Calculated properties

Q: What does GGA-PBEsol give for In₄P₂AsSb (Pmm2)?
A: The min. optical phonon freq. at Γ (imag. as negative) is 41.85 1/cm.

Task: estimate the MACE-MPA-0 (machine-learned potential) result for V₂Mn₃Au intermetallic (P6₃/mmc).
Answer: min. optical phonon freq. at Γ (imag. as negative) 33.16 1/cm

Q: What does rev-vdW-DF2 give for CaAuBi intermetallic (P6₃/mmc)?
A: The min. optical phonon freq. at Γ (imag. as negative) is -65.28 1/cm.

Q: What does vdW-DF3-opt1 give for the lanthanum rhodium hydride LaRhH₆ (R3̄m)?
A: The min. optical phonon freq. at Γ (imag. as negative) is 84.50 1/cm.

Q: What does rVV10 give for C₅H₄Cl₂OS₂ (C2/c)?
A: The min. optical phonon freq. at Γ (imag. as negative) is 49.09 1/cm.

Q: What does PBEsol+D3(BJ) give for NaGaGeO4 (I-4) (remark: doubtful: it relaxed to a cell whose proportions differ from the given one's by over 8%)?
A: The min. optical phonon freq. at Γ (imag. as negative) is 152.7 1/cm.

Task: estimate the PET-OMat-S (machine-learned potential) result for ErPt₂Zn₃ intermetallic (P6/mmm).
Answer: min. optical phonon freq. at Γ (imag. as negative) 55.75 1/cm

Q: What does GGA-PBEsol give for the magnesium lanthanum nickel phosphide MgLaNi₂P₂ (P3̄m1)?
A: The min. optical phonon freq. at Γ (imag. as negative) is 118.0 1/cm.

Task: estimate the GGA-PBEsol result for Pd₆CuAl₂ intermetallic (Fmmm).
Answer: min. optical phonon freq. at Γ (imag. as negative) 98.19 1/cm

Q: What does PET-OMAD-S (machine-learned potential) give for beta′-CuZn (+0.75% (111) biaxial strain)?
A: The min. optical phonon freq. at Γ (imag. as negative) is 195.8 1/cm.

Q: What does MACE-MPA-0 (machine-learned potential) give for the zinc bismuth phosphide ZnBiP (P3m1)?
A: The min. optical phonon freq. at Γ (imag. as negative) is -27.14 1/cm.

Q: What does rev-vdW-DF2 give for Ac2SiI2 (P-3m1)?
A: The min. optical phonon freq. at Γ (imag. as negative) is 48.99 1/cm.

Task: estimate the PET-OMat-S (machine-learned potential) result for the cesium tantalum iodide CsTaI₆ (C2/m).
Answer: min. optical phonon freq. at Γ (imag. as negative) 17.28 1/cm

Task: estimate the SevenNet-0 (machine-learned potential) result for Al₆As₃Sb₂Bi (C2/m).
Answer: min. optical phonon freq. at Γ (imag. as negative) 32.42 1/cm

Q: What does MACE-MPA-0 (machine-learned potential) give for the zinc aluminum bismuth oxide Zn₂AlBiO₆ (R3)?
A: The min. optical phonon freq. at Γ (imag. as negative) is 103.9 1/cm.

Q: What does HSE give for the lanthanum palladium antimonide LaPd₂Sb (Fm3̄m)?
A: The min. optical phonon freq. at Γ (imag. as negative) is 47.08 1/cm.